Computed values

DFT (PBE) predicts that the (110) surface of Ta (Im-3m) (11.6 Å film) has a N(E) within ~0.2 eV of EF of 1.348 states/eV per atom. PET-MAD-S 1.6+D3(BJ) (machine-learned potential) predicts that In3AlP2AsSb (Pmm2) has a VRH shear modulus G of 29.59 GPa, an E_VRH of 76.46 GPa, a maximum phonon frequency at Γ (simulation cell) of 391.4 1/cm, an energy of mixing ΔE_mix (reference states: In4P2AsSb and Al4P2AsSb, both in space group Pmm2) of 2.245 meV/atom, an isotropic Poisson ratio (VRH) of 0.292 and an empirical Vickers hardness estimate of 4.468 GPa.